| crystal | system | method | remark | XPS chemical shift ΔE_b of the In 3d level relative to its mean in the defect-free film [eV] |
|---|---|---|---|---|
| amorphous InGaZnO₄ with a low mass density of 5.24 g cm⁻³ | In atom (neighbours O at 2.12, 2.15, 2.16 and 2.25 Å; H at 1.86 Å; nearest metal Zn at 2.97 Å; 1.86 Å from the defect) at an O vacancy holding one H (charge +1; as H on metal; the missing O was bonded to 2 In and 1 Zn; nearest metals In at 2.0 Å, In at 2.1 Å, Zn at 2.2 Å, Zn at 3.1 Å and Ga at 3.2 Å) | LAK ΔSCF on r²SCAN geometries | not checked against measurements; a learned potential made the glass; without the cell's charged background, about 0.2 eV higher per unit of positive charge | 0.46 |